Simulation summary

compound & case & functional & N-O distance (bond that the reaction breaks) [Å] & N-O Mayer bond order (bond that the reaction breaks) & Mo-O distance (bond that the reaction forms) [Å] & Mo-O Mayer bond order (bond that the reaction forms) \\
\hline
the reactant complex of the gas-phase oxygen transfer Mo(CH2CHCHCH2)2 + N2O → MoO(CH2CHCHCH2)2 + N2 & triplet & ωB97X-D3(BJ) & 1.33 & 1.10 & 2.16 & 0.49 \\